Calculated properties

DFT-PBEsol gives InGa₄N₅ (R3m) a bulk modulus K of 173 GPa.
DFT-PBEsol gives Pb₃Hg₂SSe₄ (R3m) (remark: doubtful: the gap is so narrow that the bands may be crossed or inverted) a calculated electronic band gap of 0.13 eV.
HSE03 predicts that AuGe2 (C2/c) has an electronic density of states near the Fermi level (within about 0.2 eV) of 0.349 states/eV per atom.
DFT-r2SCAN gives ZnLaLuSiO6 (R3) (remark: without LO-TO splitting) an ω_max(Γ) of 752 cm⁻¹.
G0W0+BSE predicts that silver aluminate (I-42d) has a binding energy of the lowest zero-momentum exciton of 0.456 eV, a lowest bright exciton energy of 2.848 eV and an index of refraction n at a wavelength of 589 nm accounting for electron-hole attraction of 1.928.
r2SCAN+D4 gives GaAl₃P₃Sb (Pmm2) (remark: doubtful) an average electron effective mass of 0.30 m_0.
DFT-PBEsol predicts that CaCu₃ (R-3m) has an electronic density of states near the Fermi level (within about 0.2 eV) of 0.410 states/eV per atom, a mean Fermi speed of 7.154 10⁵ m/s, a Voigt–Reuss–Hill shear modulus of 29.64 GPa, a VRH Young's modulus of 77.16 GPa, an elastic constant C11 of 157.7 GPa and an elastic constant C12 of 63.63 GPa.
DFT-HSE06 gives PtNiGe2Si2 (R-3m) a lowest Γ-point phonon frequency excluding acoustic modes (imaginary reported as negative) of 57.43 cm⁻¹.